Compound & System & Method & Remark & Result \\
\hline
amorphous InGaZnO4 with a low mass density of 5.53 g cm⁻³ & O atom (bonded to 2 In, 1 Ga and 1 Zn; 3.07 Å from the defect) at an O vacancy (charge 0; the missing O was bonded to 2 In and 2 Zn; nearest metals In at 1.6 Å, In at 1.9 Å, Zn at 2.4 Å, Zn at 3.1 Å and Ga at 3.6 Å) & r2SCAN meta-GGA & such values missed their lab check; a learned potential made the glass & NQCC C_Q for ¹⁷O 4.02 MHz; EFG asymmetry parameter η 0.61 \\
amorphous In-Ga-O with In:Ga = 1:2 & O atom (bonded to 1 In and 2 Ga; 3.36 Å from the defect) (the higher in coupling of 2 such) at an O vacancy (charge 0; the missing O was bonded to 1 In and 2 Ga; nearest metals Ga at 1.6 Å, Ga at 1.7 Å, In at 2.2 Å, In at 3.3 Å and Ga at 3.5 Å) & r2SCAN meta-GGA & such values missed their lab check; a learned potential made the glass & NQCC C_Q for ¹⁷O 4.85 MHz; EFG asymmetry parameter η 0.53 \\
amorphous In-Ga-Zn oxide (In:Ga:Zn = 3:1:1) & O atom (bonded to 3 In and 1 Zn; 2.79 Å from the defect) at an O vacancy (charge 0; the missing O was bonded to 3 In and 1 Ga; nearest metals Ga at 1.6 Å, In at 1.8 Å, In at 2.4 Å, In at 2.7 Å and In at 3.4 Å) & LAK on r²SCAN geometries & such values missed their lab check; a learned potential made the glass & NQCC C_Q for ¹⁷O -3.64 MHz \\
amorphous In-Ga-O with In:Ga = 1:1 & O atom (bonded to 4 In; 3.67 Å from the defect) at an O vacancy (charge 0; the missing O was bonded to 4 In; nearest metals In at 1.7 Å, In at 2.1 Å, In at 2.5 Å, In at 2.6 Å and Ga at 3.8 Å) & r2SCAN meta-GGA & such values missed their lab check; a learned potential made the glass; includes a lasting rearrangement of the glass & NQCC C_Q for ¹⁷O 1.92 MHz; EFG asymmetry parameter η 0.46 \\
amorphous In-Ga-Zn-O (In:Ga:Zn = 1:3:2) & O atom (bonded to 1 In and 2 Ga; 2.63 Å from the defect) at an O vacancy (charge 0; the missing O was bonded to 1 In and 2 Ga; nearest metals Ga at 1.5 Å, Ga at 1.6 Å, In at 2.7 Å, Zn at 3.3 Å and In at 3.5 Å) & r2SCAN meta-GGA & such values missed their lab check; a learned potential made the glass & NQCC C_Q for ¹⁷O 5.05 MHz; EFG asymmetry parameter η 0.31 \\
amorphous In-Ga-Zn-O (In:Ga:Zn = 1:3:6) & O atom (bonded to 1 Ga and 3 Zn at 1.91 to 2.11 Å), quenched sample no. 4, free of defects & r²SCAN with semicore states & such values missed their lab check; a learned potential made the glass & NQCC C_Q for ¹⁷O -2.78 MHz \\
amorphous In-Ga-Zn oxide (In:Ga:Zn = 1:1:2) & O atom (bonded to 2 In and 1 Ga; 2.80 Å from the defect) at interstitial H (charge +1; as a hydroxyl; nearest metals Zn at 2.3 Å, In at 2.5 Å, Zn at 2.6 Å, In at 2.7 Å and Zn at 3.2 Å) & LAK on r²SCAN geometries & such values missed their lab check; a learned potential made the glass & NQCC C_Q for ¹⁷O 4.98 MHz \\
amorphous In-Ga-Zn oxide (In:Ga:Zn = 10:1:1) & O atom (bonded to 3 In and 1 Ga; 3.06 Å from the defect) at an O vacancy (charge 0; the missing O was bonded to 2 In and 1 Ga; nearest metals Ga at 1.8 Å, In at 2.1 Å, In at 2.6 Å, In at 3.1 Å and In at 3.2 Å) & LAK on r²SCAN geometries & such values missed their lab check; a learned potential made the glass; it may ionize in a larger cell & NQCC C_Q for ¹⁷O 3.24 MHz \\
amorphous In-Zn oxide (In:Zn = 1:1) & O atom (bonded to 3 In and 1 Zn; 3.30 Å from the defect) at an O vacancy (charge 0; the missing O was bonded to 2 In and 1 Zn; nearest metals Zn at 1.7 Å, In at 1.7 Å, In at 2.1 Å, In at 3.2 Å and In at 3.4 Å) & HSE06 on r²SCAN geometries & such values missed their lab check; a learned potential made the glass & NQCC C_Q for ¹⁷O 1.69 MHz \\
amorphous In-Ga-Zn-O (In:Ga:Zn = 2:1:1) & O atom (bonded to 2 Ga and 1 Zn; 3.11 Å from the defect) at an O vacancy (charge +2; the missing O was bonded to 2 In and 1 Ga; nearest metals In at 2.2 Å, Ga at 2.9 Å, Zn at 3.2 Å, In at 3.4 Å and Ga at 3.8 Å) & HSE06 on r²SCAN geometries & such values missed their lab check; a learned potential made the glass & NQCC C_Q for ¹⁷O 4.32 MHz \\
Ga2O3 (amorphous) & O atom (bonded to 3 Ga; 2.70 Å from the defect) at an O vacancy (charge 0; the missing O was bonded to 3 Ga; nearest metals Ga at 1.4 Å, Ga at 1.6 Å, Ga at 2.1 Å, Ga at 3.0 Å and Ga at 3.4 Å) & r2SCAN meta-GGA & such values missed their lab check; a learned potential made the glass & NQCC C_Q for ¹⁷O 4.10 MHz; EFG asymmetry parameter η 0.27 \\
amorphous In-Ga-Zn-O (In:Ga:Zn = 3:1:2) & O atom (bonded to 2 In and 1 Ga; 2.59 Å from the defect) at an O vacancy holding one H (charge +1; as H on metal; the missing O was bonded to 2 In, 1 Ga and 1 Zn; nearest metals In at 2.0 Å, In at 2.2 Å, Ga at 2.3 Å, Zn at 2.9 Å and Ga at 3.3 Å) & HSE06 on r²SCAN geometries & such values missed their lab check; a learned potential made the glass & NQCC C_Q for ¹⁷O 5.74 MHz \\
amorphous Ga-Zn-O with Ga:Zn = 5:1 & O atom (bonded to 4 Ga at 1.89 to 2.10 Å), quenched sample no. 2, free of defects & HSE06 on r²SCAN geometries & such values missed their lab check; a learned potential made the glass & NQCC C_Q for ¹⁷O 3.23 MHz \\
amorphous In-Ga-Zn oxide (In:Ga:Zn = 3:2:1) & O atom (bonded to 2 In and 1 Ga at 1.83 to 2.20 Å), defect-free, quenched sample 2 & LAK on r²SCAN geometries & such values missed their lab check; a learned potential made the glass & NQCC C_Q for ¹⁷O 4.60 MHz \\
amorphous In-Ga oxide (In:Ga = 3:1) & O atom (bonded to 3 In at 2.10 to 2.16 Å), defect-free, quenched sample 1 & HSE06 on r²SCAN geometries & such values missed their lab check; a learned potential made the glass & NQCC C_Q for ¹⁷O 5.45 MHz \\
amorphous In-Ga-Zn oxide (In:Ga:Zn = 2:1:2) & O atom (bonded to 2 In and 2 Zn; 3.85 Å from the defect) at an O vacancy (charge +2; the missing O was bonded to 2 In, 1 Ga and 1 Zn; nearest metals Zn at 1.9 Å, Ga at 2.0 Å, In at 2.4 Å, In at 2.6 Å and Ga at 3.3 Å) & LAK on r²SCAN geometries & such values missed their lab check; a learned potential made the glass & NQCC C_Q for ¹⁷O 2.77 MHz \\
amorphous In-Ga-Zn oxide (In:Ga:Zn = 4:1:1) & O atom (bonded to 2 In and 1 Ga; 2.39 Å from the defect) at an O vacancy holding two H (charge 0; as two H on metals; the missing O was bonded to 3 In and 1 Ga; nearest metals In at 2.2 Å, In at 2.2 Å, In at 2.2 Å, Ga at 2.3 Å and In at 3.1 Å) & HSE06 on r²SCAN geometries & such values missed their lab check; a learned potential made the glass & NQCC C_Q for ¹⁷O 4.35 MHz \\
In2O3 (amorphous) & O atom (bonded to 4 In; 3.18 Å from the defect) at an O vacancy holding two H (charge 0; as two H on metals; the missing O was bonded to 4 In; nearest metals In at 2.1 Å, In at 2.4 Å, In at 2.7 Å, In at 2.8 Å and In at 3.5 Å) & LAK on r²SCAN geometries & such values missed their lab check; a learned potential made the glass; includes a lasting rearrangement of the glass & NQCC C_Q for ¹⁷O -3.06 MHz \\
amorphous In-Ga-Zn oxide (In:Ga:Zn = 4:2:3) & O atom (bonded to 3 In and 1 Zn; 3.95 Å from the defect) at an O vacancy (charge 0; the missing O was bonded to 4 In; nearest metals In at 2.2 Å, In at 2.2 Å, In at 2.4 Å, In at 2.4 Å and In at 3.1 Å) & r2SCAN meta-GGA & such values missed their lab check; a learned potential made the glass & NQCC C_Q for ¹⁷O 3.10 MHz; EFG asymmetry parameter η 0.44 \\
amorphous In-Ga-Zn-O (In:Ga:Zn = 1:2:1) & O atom (bonded to 2 In and 2 Ga; 3.87 Å from the defect) at an O vacancy (charge +2; the missing O was bonded to 1 In and 2 Ga; nearest metals In at 1.8 Å, Ga at 1.9 Å, Ga at 2.2 Å, Ga at 3.5 Å and Zn at 3.7 Å) & HSE06 on r²SCAN geometries & such values missed their lab check; a learned potential made the glass; includes a lasting rearrangement of the glass; the sign means little, as η is near 1 & NQCC C_Q for ¹⁷O 1.74 MHz \\
amorphous In-Ga-Zn-O (In:Ga:Zn = 2:3:1) & O atom (bonded to 3 Ga at 1.89 to 1.95 Å), quenched sample no. 2, free of defects & r²SCAN with semicore states & such values missed their lab check; a learned potential made the glass & NQCC C_Q for ¹⁷O 4.79 MHz \\
amorphous In-Zn-O with In:Zn = 1:2 & O atom (bonded to 1 In and 3 Zn at 2.03 to 2.38 Å), quenched sample no. 1, free of defects & r²SCAN with semicore states & such values missed their lab check; a learned potential made the glass & NQCC C_Q for ¹⁷O 4.65 MHz \\
amorphous In-Ga oxide (In:Ga = 2:1) & O atom (bonded to 4 In; 3.06 Å from the defect) at interstitial H (charge -1; as a hydroxyl; nearest metals In at 2.4 Å, In at 2.6 Å, In at 2.7 Å, In at 2.8 Å and Ga at 3.1 Å) & LAK on r²SCAN geometries & such values missed their lab check; a learned potential made the glass; metals trap two of the electrons, and in HSE06 such forms are almost never as stable as charge +1 & NQCC C_Q for ¹⁷O -2.34 MHz \\
amorphous In-Zn-O with In:Zn = 1:3 & O atom (bonded to 1 In and 3 Zn; to 1 In and 4 Zn without the defect; 3.29 Å from the defect) at an O vacancy holding two H (charge 0; as two H on metals; the missing O was bonded to 1 In and 3 Zn; nearest metals Zn at 1.9 Å, Zn at 2.1 Å, Zn at 2.2 Å, In at 2.3 Å and Zn at 3.0 Å) & r2SCAN meta-GGA & such values missed their lab check; a learned potential made the glass & NQCC C_Q for ¹⁷O 2.01 MHz; EFG asymmetry parameter η 0.45 \\
amorphous In-Zn-O with In:Zn = 5:1 & O atom (bonded to 4 In at 2.10 to 2.42 Å), quenched sample no. 1, free of defects & LAK on r²SCAN geometries & such values missed their lab check; a learned potential made the glass & NQCC C_Q for ¹⁷O 2.79 MHz \\
amorphous In-Ga-O with In:Ga = 1:5 & O atom (bonded to 3 Ga at 1.85 to 1.97 Å), quenched sample no. 2, free of defects & LAK on r²SCAN geometries & such values missed their lab check; a learned potential made the glass & NQCC C_Q for ¹⁷O 7.04 MHz \\